{"compound": "NaInGeO4", "space_group": "Pnma", "method": "derived from HSE06, and from the study of self-trapping (r2SCAN, with the carrier's self-interaction removed), with any spin-orbit correction", "computed energy gap, corrected for any spin-orbit coupling, minus the depth of the self-trapped hole (STH) state measured from the VBM [eV]": 2.26}
{"compound": "ZnSeO4", "space_group": "I-4", "method": "derived from HSE06, and from the study of self-trapping (r2SCAN, with the carrier's self-interaction removed), with any spin-orbit correction", "computed energy gap, corrected for any spin-orbit coupling, minus the depth of the self-trapped hole (STH) state measured from the VBM [eV]": 3.21}
{"compound": "YV3O9", "space_group": "C2/c", "method": "derived from HSE06, and from the study of self-trapping (r2SCAN, with the carrier's self-interaction removed), with any spin-orbit correction", "computed energy gap, corrected for any spin-orbit coupling, minus the depth of the self-trapped hole (STH) state measured from the VBM [eV]": 2.57}
{"compound": "Na12Nb4O15(O2)", "space_group": "P1", "method": "derived from HSE06, and from the study of self-trapping (r2SCAN, with the carrier's self-interaction removed), with any spin-orbit correction", "computed energy gap, corrected for any spin-orbit coupling, minus the depth of the self-trapped hole (STH) state measured from the VBM [eV]": 1.63}